First-principles data

We ran DFT-r2SCAN on Al$_{8}$C$_{3}$N$_{4}$ [R$\bar{3}$m] and found that its total magnetic moment per atom is 0.00 Bohr magnetons per atom.
When intermetallic ReNi$_{2}$Ir [I$\bar{4}$m2] is calculated with DFT-PBE, the bulk modulus K is 294 GPa.
When TaNa$_{2}$SbO$_{6}$ [R$\bar{3}$] is calculated with DFT-HSE06, the theoretical E$_{g}$^dir is 5.04 eV, the theoretical density is 6.36 g/cm3 and the formation energy ΔE$_{cp}$ relative to the most competing phases is 23 meV per atom.
We ran DFT-HSE06 on RbLu2F7 [P-31c] and found that its theoretical band gap E$_{g}$ is 9.19 eV.
We ran DFT-HSE06 on Sr$_{3}$CTe [Pm$\bar{3}$m] and found that its theoretical band gap E$_{g}$ is 0.00 eV.
When MnScO3 [Cc] is calculated with DFT-r2SCAN, the heat of formation is -2.92 eV atom⁻¹.
When intermetallic ZrTi$_{2}$Nb$_{6}$ [P$\bar{3}$m1] is calculated with DFT-PBE, the heat of formation is 0.03 eV atom⁻¹.
When Mg$_{2}$NiMnO$_{4}$ (magnesium nickel manganese oxide) [P4/mmm] is calculated with DFT-PBE, the theoretical band gap E$_{g}$ is 0.00 eV.